A C atom (in CF2; bonded to 2 F, and to F and Si of the surface) of reacted CF2 (turned into CF3 (with F from the slab, on Si)) on SiO$_{2}$(101) (α-cristobalite, 4.9 F nm⁻²) (coverage 0.61 per nm²) was studied in HSE06 ΔSCF on r²SCAN+rVV10 geometries (remark: not checked against measurements; other products may be lower), where its C 1s core-level shift with respect to C bound to 2 F atoms in gaseous CF$_{2}$ equals -0.73 eV.

Within HSE06, the S-for-N substitution at a threefold N bonded to three Ga, close to the interface between SiO$_{2}$ and the polar faces of GaN (1.1 Å into the GaN from interface 2, the N face, (000-1), of GaN against SiO2) (remark: one site in one model; the defect moves or rebonds away from this site; this method missed its lab check) is found to have a trap energy E$_{T}$ − E$_{V}$ for the +2/0 transition, with respect to the GaN valence band of 1.00 eV.

Within r²SCAN+rVV10, the reaction YCl3* + DME(g) → YCl3(DME)* (DME = 1,2-dimethoxyethane) at a top Y atom (originally bonded to 5 O) on clean (111) surface of bixbyite Y$_{2}$O$_{3}$ (1.94 nm² cell) (remark: not checked against measurements; a state may be metastable) is found to have a reaction energy of the ligand's uptake of -0.75 eV.

Within DD-RSH-CAM + a hydrogenic model with r²SCAN's band mass, Ag on In's site in wurtzite InN (P63mc) (remark: an unsure finite-size correction; less sure for a partly filled d or f shell; this method missed its lab check) is found to have a transition level ε(+1/+2) measured from the VBM of 0.66 eV, a transition level ε(+1/+2) measured down from the CBM of 0.02 eV, a transition level ε(0/+1) measured from the VBM of 0.68 eV and a transition level ε(0/+1) measured down from the CBM of 0.00 eV.

interfacial diffusion of Ta at the Rh(111)/α-Al$_{2}$O$_{3}$(0001) coincidence interface with Al termination (matched at 3:1 surface cells, rotated by 30°, Al2O3 strained by -2.2% and -2.2%) was studied in r²SCAN (remark: this method missed its lab check; an idealized interface; the cell's two interfaces act on each other across the thin layer), where its relative energy of substitutional Ta, referenced to the most stable Ta state there equals 0.00 eV.

Within r²SCAN, PtSi (Pnma) (MnP-type structure, axes b < a < c, in shear on (010) along [100], other stresses relaxed) (remark: in r2SCAN the structure is unstable, or nearly so, even before it's strained) is found to have a separation of the platinum–silicon neighbours most extended by the load when sheared to 0% strain of 2.665 Å, a separation of the platinum–silicon neighbours most extended by the load when sheared to 1.4% strain of 2.689 Å, a separation of the platinum–silicon neighbours most extended by the load when sheared to 3.5% strain of 2.732 Å, a separation of the platinum–silicon neighbours most extended by the load when sheared to 7% strain of 2.818 Å, a separation of the platinum–silicon neighbours most extended by the load when sheared to 10.5% strain of 2.918 Å and a separation of the platinum–silicon neighbours most extended by the load when sheared to 14% strain of 3.026 Å.

Within r²SCAN, the nitrogen-vacancy pair (N$_{\mathrm{O}}$–V$_{\mathrm{La}}$) in hexagonal La$_{2}$O$_{3}$ (charge +2, at a 4-fold site of O, C1 symmetry, local vibrational mode: the highest of 3, mainly a stretch of O-N) (remark: its lab check passed, but had no case like this) is found to have a mode frequency (harmonic) of 1347 1/cm, a ν̃_harm (¹⁴N → ¹⁵N at the defect's N) of 1324 1/cm and a harmonic vibrational frequency with ¹⁸O substituted for ¹⁶O at an O site 1.25 Å from the defect N atom of 1319 1/cm.

atomic fluorine adlayer on the θ-CuAl$_{2}$(101) surface with Al/Cu termination (1.41 nm² cell) was studied in rev-vdW-DF2 (remark: not checked against measurements; the surface itself rearranges; at best metastable in rev-vdW-DF2; lies above a mixture of thinner and denser layers in rev-vdW-DF2), where its mean energy of formation per adsorbate from F$_{2}$(g) at 8.5 per nm² equals -4.22 eV.

The band of the antisymmetric N-H stretch of weakly hydrogen-bonded NH2 bonded to Hf and Si (2 modes per cell) at the reacting site after the step N-HfCl3* + N2H4 → N-HfCl2(NHNH2)* + HCl (earlier: HfCl4 binds at N-H and loses Cl as HCl) on β-Si$_{3}$N$_{4}$(0001) with surface densities of 6.0 nm⁻² for NH$_{2}$ and 6.0 nm⁻² for NH (1.5 nm² cell) was studied in r²SCAN+rVV10 (remark: the product may have lower forms), where its mean bond distance of the stretching bonds equals 1.014 Å, its interatomic force constant along the bond axis, from the Cartesian Hessian equals 40.8 eV/Å² and its H···N hydrogen bond distance equals 2.33 Å.

Within binary-encounter-Bethe (BEB) theory on G0W0 levels//ωB97X-D3(BJ), gaseous Hf(OEt)3 (name: triethoxohafnium) (remark: not checked against measurements) is found to have a total ionisation cross section σ$_{ion}$ for 8 eV electrons of 0.512 Å², a total ionisation cross section σ$_{ion}$ for 10 eV electrons of 0.985 Å², a total ionisation cross section σ$_{ion}$ for 12 eV electrons of 2.18 Å², a total ionisation cross section σ$_{ion}$ for 15 eV electrons of 4.89 Å², a total ionisation cross section σ$_{ion}$ for 20 eV electrons of 10.9 Å² and a total ionisation cross section σ$_{ion}$ for 30 eV electrons of 19.6 Å².

an N vacancy near the interface of Al2O3 on GaN(0001) (0.9 Å into the GaN from interface 2, the N face, (000-1), of GaN against Al2O3) was studied in HISS (remark: one site in one model; a metastable level in HSE06; includes a wider rearrangement of the stack; the defect moves or rebonds away from this site; an unsure charge correction; the same calculation in HSE06 missed its lab check), where its trap energy E$_{T}$ − E$_{V}$ for the +3/+2 transition, with respect to the GaN valence band equals 2.79 eV.

Within DD-PBE0 on HSE06 geometries, vanadium incorporated on the silicon sublattice next to a carbon vacancy in 4H-CSi (4H polytype, charge +1, spin 1, on the hexagonal site of C and the hexagonal site of Si, about C3v symmetry, nucleus: Si with 4 C at 1.88 to 1.89 Å, 3.28 Å from the atom with the most spin, mean of 3 alike) is found to have a Voronoi spin population of the atom of 0.005 electrons.

An In atom (bonded to 5 O at 2.08 to 2.20 Å) in a-In-Zn-O (cation ratio In:Zn = 1:2) (defect-free, quenched sample 6) was studied in r²SCAN with semicore states (remark: such values missed their lab check, which had only other elements; a learned potential made the glass; the sign means little, as η is near 1), where its C_Q(¹¹⁵In) equals 198 MHz.

Titanium incorporated on the zinc sublattice in cubic SeZn (net spin 1 μB at charge +1 and 2 μB at charge 0) was studied in r²SCAN (remark: such energies were too low in their lab check), where its vertical transition energy for radiative electron capture, initial charge state +1 equals 0.47 eV, its vertical optical ionization energy, electron to the conduction band, initial charge state 0 equals 1.00 eV, its vertical optical emission energy, defect to valence band, charge 0 before capture equals 0.87 eV and its vertical photoionisation energy for hole release from charge state +1 equals 1.41 eV.

Within PBE0-D3(BJ)/SMD//B3LYP-D4, the aqueous Si–Ge oxidation reaction between H$_{2}$O$_{2}$ and the Si(OH)$_{2}$F–GeH$_{3}$ molecular cluster model of SiGe (3 further explicit waters, etchant at 1 mol/L, multistep oxidation) (remark: this method missed its lab check; the change with temperature is unreliable; ωB97M-V's barriers for Ge and SiGe are far above those from measured etch rates) is found to have a log10 of the reaction rate per bond in 1/s from the Eyring equation at 80 °C with 1 M etchant of 1.0.

Within r²SCAN, an H atom (neighbours In at 1.76 Å (which has 3 O), In at 2.37 Å (4 O); nearest O at 2.40 and 2.79 Å) at an O vacancy holding one H (charge 0; as H on metal; the missing O was bonded to 3 In; nearest metals In at 2.2 Å, In at 2.3 Å, In at 2.4 Å, Zn at 3.2 Å and In at 3.7 Å) in low-density non-crystalline InGaZnO$_{4}$ (mass density 4.75 g/cm³) (remark: not checked against measurements; a learned potential made the glass; it may ionize in a larger cell; this form is never the stable one in HSE06) is found to have a ¹H Fermi contact hyperfine coupling of 17.5 MHz, a principal value of A(¹H) with the smallest magnitude of 15.4 MHz, a principal value of A(¹H) with the second-largest magnitude of 16.6 MHz and a principal hyperfine parameter A$_{ii}$ of ¹H (largest in magnitude) of 20.4 MHz.

Within ωB97M-V//ωB97X-D3(BJ), the gas-phase dissociation Te(NEt2)(OH)⁻ → Te(OH)⁻ + NEt2 (remark: not checked against measurements) is found to have a D(0 K) of 0.76 eV.

Within LDA, Cd-doped wurtzite ZnO with Cd on 25% of cation sites ((0001) film at -1% biaxial strain, one quasi-random Zn36Cd12O48 cell, uniform polarization reversal through the layered hexagonal structure) (remark: the same calculation in r2SCAN+rVV10 missed its lab check; real films switch at far lower fields) is found to have a theoretical intrinsic coercivity from the steepest slope of the polarization-reversal path, forward of 44.9 MV/cm and an intrinsic coercive field from max. dE/dP along the path, backward switching of 44.1 MV/cm.

Within harmonic transition-state theory on optB88-vdW//rev-vdW-DF2, the reaction Sc(acac)3* → Sc(CH3C(O)CHC(CH2)O)(acac)2* + H* on Al/Sc-terminated Al3Sc(111) precovered with 2.5 CH3CH(CH2)CH3 per nm² (2.03 nm² cell, acac: acetylacetonate) (remark: the same calculation in rev-vdW-DF2 missed its lab check on clean surfaces' barriers; may be too fast, as any rise to the separated fragments isn't counted) is found to have a 200 °C forward rate constant, log10(k/s⁻¹) of 3.2, a 300 °C forward rate constant, log10(k/s⁻¹) of 4.9, a 400 °C forward rate constant, log10(k/s⁻¹) of 6.2 and a log10(reaction probability per collision from the gas) at 300 °C, site blocking by the layer ignored of 0.0.

An O atom (bonded to 3 Ga; 4.00 Å from the defect) (the higher in coupling of 2 such) at interstitial H (charge -1; as a hydroxyl; nearest metals Ga at 2.4 Å, Ga at 2.6 Å, Ga at 3.0 Å, Ga at 3.4 Å and Ga at 3.4 Å) in a-Ga$_{2}$O$_{3}$ was studied in r²SCAN (remark: such values missed their lab check; a learned potential made the glass; metals trap two of the electrons; includes a lasting rearrangement of the glass), where its ¹⁷O C_Q equals 6.18 MHz and its electric field gradient asymmetry parameter equals 0.47.

Within r²SCAN, an O atom (bonded to 4 Zn; 2.70 Å from the defect) at an O vacancy holding one H (charge -1; as H on metal; the missing O was bonded to 4 Zn; nearest metals Zn at 1.6 Å, Zn at 1.8 Å, Zn at 1.8 Å, Zn at 2.5 Å and Zn at 3.4 Å) in a-Ga-Zn-O (cation ratio Ga:Zn = 1:5) (remark: not checked against measurements; a learned potential made the glass; metals trap two of the electrons, and in HSE06 such forms are almost never as stable as charge +1; without the cell's charged background, about 0.2 eV higher per unit of positive charge; with the core hole its sign may differ) is found to have an initial-state chemical shift of the O 1s binding energy from its mean in the defect-free film of 0.29 eV and an initial-state O 1s core-level binding energy shift relative to the same atom in the defect-free structure of 0.10 eV.

Within G0W0@ωB97X-D3(BJ)//ωB97X-D3(BJ), gaseous IBr (name: iodine monobromide) is found to have a binding energy of occupied level 1, counted from the highest, with levels of like energy grouped of 9.9 eV, a binding energy of occupied level 2, counted from the highest, with levels of like energy grouped of 12.2 eV and a binding energy of occupied level 3, counted from the highest, with levels of like energy grouped of 13.5 eV.

Within transition-state theory with Eckart tunneling on r²SCAN-D4//ωB97X-D3(BJ), the protolytic elimination of HCl from SnHCl + H$_{2}$ to form SnH$_{2}$ in the gas phase (remark: the same calculation in ωB97M-V missed its lab check on rates) is found to have a common logarithm of the high-pressure limiting rate coefficient in cm³ molecule⁻¹ s⁻¹ at 100 °C of -27.3, a common logarithm of the high-pressure limiting rate coefficient in cm³ molecule⁻¹ s⁻¹ at 200 °C of -23.4, a common logarithm of the high-pressure limiting rate coefficient in cm³ molecule⁻¹ s⁻¹ at 300 °C of -20.9 and a common logarithm of the high-pressure limiting rate coefficient in cm³ molecule⁻¹ s⁻¹ at 400 °C of -19.3.

the thermal MoSi2 ALD cycle Mo(CO)6/purge/SiH2I2/purge on Si-terminated hex-MoSi2(10-11) (doses: 10 Pa for 2 s then 100 Pa for 10 s, with 5 s purges) was studied in a mean-field microkinetic model on rev-vdW-DF2 (worse than guessing on published processes) (remark: this model missed its lab check; the model has no sink for the precursor's carbon, so any that stays limits growth; saturation is unsure, as dense layers rebuild the surface; no growth of MoSi2; that may be false, as this functional puts deposition too far uphill), where its net number of Mo atoms deposited per unit area per cycle at 400 °C equals 0.00 atoms/nm² and its net number of Si atoms deposited per unit area per cycle at 400 °C equals 0.00 atoms/nm².